At the r2SCAN level, a Ga atom (neighbours O at 1.79, 1.83 and 1.88 Å; H at 1.57 Å; nearest metal Ga at 3.00 Å; 1.57 Å from the defect) at interstitial H (charge -1; as H on metal; nearest metals Ga at 1.6 Å, In at 2.3 Å, Zn at 2.7 Å, Ga at 3.0 Å and Ga at 3.0 Å) in low-density amorphous structure of InGaZnO4 at 4.75 grams per cubic centimetre (remark: such values missed their lab check; a learned potential made the glass; usually not the lowest form at this charge; includes a lasting rearrangement of the glass) shows a quadrupole coupling C_Q of ⁷¹Ga of 21.7 MHz and a field-gradient asymmetry η of 0.81.